{"formula": "ZnAu2O4", "sg": "Fddd", "xc": "r²SCAN", "ΔE vs. competing phases [meV atom⁻¹]": 113}
{"formula": "Gd2YMg2Si3O11N", "sg": "I-4", "xc": "r²SCAN", "ΔE vs. competing phases [meV atom⁻¹]": 23}
{"formula": "Cs2Zr9Ru12Al5Sb2", "sg": "P-4m2", "xc": "r²SCAN", "ΔE vs. competing phases [meV atom⁻¹]": 52, "cohesive energy [eV per atom]": 5.73, "N(E_F) [per eV per atom]": 0.32}
{"formula": "Pd5Pb3", "sg": "Pmmn", "xc": "r²SCAN", "ΔE vs. competing phases [meV atom⁻¹]": 19}
{"formula": "CuRu2I6", "sg": "Cm", "xc": "r²SCAN", "remark": "with spin-orbit coupling", "ΔE vs. competing phases [meV atom⁻¹]": 44}
{"formula": "LaLuTiO5", "sg": "Pnma", "xc": "HSE", "ΔE vs. competing phases [meV atom⁻¹]": 19}
{"formula": "Hg3W4S8", "sg": "R3m", "xc": "r²SCAN", "remark": "with spin-orbit coupling", "ΔE vs. competing phases [meV atom⁻¹]": 45}
{"formula": "Na2Hf3N4", "sg": "R-3m", "xc": "r²SCAN", "remark": "with spin-orbit coupling", "ΔE vs. competing phases [meV atom⁻¹]": 51}
{"formula": "MgZn2Be3S6", "sg": "Pna2_1", "xc": "r²SCAN", "ΔE vs. competing phases [meV atom⁻¹]": 32}
{"formula": "Ba4Al6O12(O2)", "sg": "R3m", "xc": "r²SCAN", "ΔE vs. competing phases [meV atom⁻¹]": 17}
{"formula": "Na7Cu3HgP4", "sg": "P1", "xc": "r²SCAN", "ΔE vs. competing phases [meV atom⁻¹]": 34}
{"formula": "Y3Bi5O8I4Br4", "sg": "Cmm2", "xc": "r2SCAN+rVV10", "remark": "with spin-orbit coupling", "ΔE vs. competing phases [meV atom⁻¹]": 44}
{"formula": "Nb14C6NTe7Se7", "sg": "P3", "xc": "r2SCAN+rVV10", "ΔE vs. competing phases [meV atom⁻¹]": 16, "N(E_F) [per eV per atom]": 0.20}
{"formula": "HfNb9C2P7SBr", "sg": "R3m", "xc": "r2SCAN+D4", "ΔE vs. competing phases [meV atom⁻¹]": 31, "N(E_F) [per eV per atom]": 0.24}
{"formula": "Sc5RhPd3Cu", "sg": "P4/nmm", "xc": "r²SCAN", "ΔE vs. competing phases [meV atom⁻¹]": 32, "N(E_F) [per eV per atom]": 0.59}
{"formula": "Hg(HF2)F·H2O", "sg": "P2_1/m", "xc": "r2SCAN+rVV10", "ΔE vs. competing phases [meV atom⁻¹]": 37}
{"formula": "CaMg7Si8As16", "sg": "P1", "xc": "r²SCAN", "ΔE vs. competing phases [meV atom⁻¹]": 29}
{"formula": "Zr2InCSb", "sg": "R3m", "xc": "r²SCAN", "ΔE vs. competing phases [meV atom⁻¹]": 94, "N(E_F) [per eV per atom]": 0.39}
{"formula": "CuCrO4", "sg": "P-1", "xc": "r2SCAN+U+rVV10", "ΔE vs. competing phases [meV atom⁻¹]": 26}
{"formula": "YbBe2N2", "sg": "I4/mcm", "xc": "r²SCAN", "remark": "with spin-orbit coupling", "ΔE vs. competing phases [meV atom⁻¹]": 37}
{"formula": "TaPd2Cu", "sg": "I4/mmm", "xc": "r²SCAN", "ΔE vs. competing phases [meV atom⁻¹]": 26, "N(E_F) [per eV per atom]": 0.44}
{"formula": "Zn3PbSn2P6", "sg": "Fdd2", "xc": "r2SCAN+rVV10", "remark": "with spin-orbit coupling", "ΔE vs. competing phases [meV atom⁻¹]": 64}
{"formula": "InHf3N5", "sg": "Cmcm", "xc": "r²SCAN", "ΔE vs. competing phases [meV atom⁻¹]": 76}
{"formula": "Li8PbBi2ZnO12", "sg": "P2", "xc": "r²SCAN", "ΔE vs. competing phases [meV atom⁻¹]": 17}
{"formula": "Ti4Ge3", "sg": "I-43d", "xc": "r²SCAN", "ΔE vs. competing phases [meV atom⁻¹]": 72, "N(E_F) [per eV per atom]": 0.83}
{"formula": "AuInO2", "sg": "R-3m", "xc": "r2SCAN+rVV10", "remark": "with spin-orbit coupling", "ΔE vs. competing phases [meV atom⁻¹]": 54}
{"formula": "Sc17Mo3TcO36", "sg": "P1", "xc": "r²SCAN", "ΔE vs. competing phases [meV atom⁻¹]": 23}
{"formula": "CsZr12Si12Te8Se4I", "sg": "Cmmm", "xc": "r2SCAN+rVV10", "ΔE vs. competing phases [meV atom⁻¹]": 18, "N(E_F) [per eV per atom]": 0.16}
{"formula": "PrIrGe", "sg": "P4/nmm", "xc": "r²SCAN", "remark": "with spin-orbit coupling", "ΔE vs. competing phases [meV atom⁻¹]": 42}
{"formula": "Zr15WO9N16", "sg": "R3", "xc": "r²SCAN", "ΔE vs. competing phases [meV atom⁻¹]": 30}
{"formula": "BeGaAlO4", "sg": "Pnma", "xc": "r²SCAN", "ΔE vs. competing phases [meV atom⁻¹]": 41, "cohesive energy [eV per atom]": 5.84}
{"formula": "V2Si4O13", "sg": "C2", "xc": "r2SCAN+U", "ΔE vs. competing phases [meV atom⁻¹]": 68}